crystal	symmetry	system	method	remark	result
wurtzite GaN	P63mc	vacancy of N, charge +2, spin 1/2, about C3v symmetry, nucleus: N with 4 Ga at 1.89 to 1.98 Å, 1.89 Å from the atom with the most spin, mean of 6 alike	r²SCAN on HSE06 geometries	this charge is never the stable one	¹⁴N quadrupole coupling constant e²qQ/h 0.62 MHz; spin density integrated over the atom's Voronoi cell 0.026 electrons
wurtzite AlN	P63mc	vacancy of N next to interstitial H, charge +1, spin 1/2, about C1 symmetry, nucleus: N with 4 Al at 1.85 to 1.90 Å, 1.85 Å from the atom with the most spin, mean of 2 alike	HSE06	this charge is never the stable one; the sign means little, as η is near 1	¹⁴N quadrupole coupling constant e²qQ/h 0.15 MHz; asymmetry parameter of the electric-field-gradient (EFG) tensor 1
beta-Si3N4	P63/m, No. 176	complex formed by a nitrogen vacancy and an oxygen dopant on a nitrogen site, charge +1, spin 1/2, on the N site with 3 Si at a mean 1.73 Å and the N site with 3 Si at a mean 1.74 Å, about Cs symmetry, nucleus: N with 3 Si at 1.72 to 1.74 Å, 3.52 Å from the atom with the most spin, mean of 2 alike	r²SCAN on HSE06 geometries	this charge is never the stable one	¹⁴N quadrupole coupling constant e²qQ/h -2.24 MHz; spin density integrated over the atom's Voronoi cell 0.039 electrons
sinoite (Si2N2O)	-	hydrogen interstitial, charge 0, spin 1/2, about Cs symmetry, nucleus: N with 3 Si at 1.72 to 1.73 Å, 2.92 Å from the atom with the most spin, mean of 2 alike	r²SCAN on HSE06 geometries	this charge is never the stable one	¹⁴N quadrupole coupling constant e²qQ/h -2.15 MHz; spin density integrated over the atom's Voronoi cell 0.006 electrons